DFT-PBEsol gives body-centered tetragonal Ga a resistivity from phonons at 300 K (in the basal plane) of 7.560 μΩ cm, a resistivity from phonons at 300 K (along c) of 7.630 μΩ cm, an electron-phonon coupling constant λ of 1.244 and an electrons' mean free path at 300 K of 7.388 nm. Measurements on Ga (Cmce) find a resistivity of 15.05 μΩ cm (polycrystal, 293 K), a resistivity of 55.5 μΩ cm (single crystal, along c, at standard temperature) and an electron–phonon coupling constant of 0.42 (empirical value).
MACE-MPA-0 (machine-learned potential) gives HfSiCSn (space group No. 156) (remark: without LO-TO splitting) a highest zone-center phonon of 714 cm⁻¹.